Computed values

With r2SCAN meta-GGA, we obtain for TiV2O7 (Pa-3, No. 205) a volume per atom of 15.7 Å3/atom.